Calculated properties

According to vdW-DF-C09, Ca5VO6 (No. 12) (uniaxial strain ∥ [010]: -2%) (remark: not the ground state) has a max. atomic spin moment m_s of 2.496 Bohr magnetons.